{"formula": "Ti₃Pd₃SiGe₂", "sg": "P6̄2m, hexagonal", "xc": "RPA@r2SCAN", "mixing enthalpy with respect to P6̄2m TiPdGe and P6̄2m TiPdSi [meV atom⁻¹]": -3.78}